Calculated properties

According to r2SCAN meta-GGA, WMo (space group Fd-3m) has a shear modulus of 145 GPa and a Young's modulus of 375 GPa.
According to r2SCAN meta-GGA, Mn12Ge5 (space group R32) has a shear modulus of 40 GPa and a Young's modulus of 102 GPa.
According to r2SCAN+rVV10, hexagonal SnTaS2 (space group P6_3/mmc) has a shear modulus of 33 GPa and a Young's modulus of 87 GPa.
According to r2SCAN+U, YCoW2O8 (space group P-1) has a shear modulus of 70 GPa and a Young's modulus of 183 GPa.